Calculated properties

compound; case; theory; remark; result
a free-standing (010) film of 6 cation layers cut from polar orthorhombic (Pca21) Hf0.5Zr0.5O2; polar axis c, Hf and Zr in alternate planes, with 2 NH3 taken up on each face per 27 Å² cell; r2SCAN+rVV10; "not checked against measurements; the bare film is only metastable"; ΔE_ads per NH3 vs. the bare slab (exothermic if negative) -1.419 eV
freestanding HfO2 membrane with (101) faces and 6 cation layers, derived from the polar oIII polymorph (Pca2_1); polar c axis, OH⁻ groups added to the positive face and H⁺ ions to the negative face, 1 of each per 36 Å² surface cell; LDA on r2SCAN+rVV10 geometries; "not checked against measurements; the bare film is only metastable"; total-energy change per pair of compensating surface charges, relative to the bare film, with H2O consumed (negative if favored) -3.542 eV